Simulation summary

CdZn4S2Te3 (Cm), (010) surface, 8.3 Å film by HSE06 => calculated band gap 2.79 eV